Computed values

crystal & space group & method & mean atomic volume [A^3/atom] \\
\hline
K$_5$H$_4$F & R$\bar{3}$m & PET-MAD-S 1.6 (machine-learned potential) & 21 \\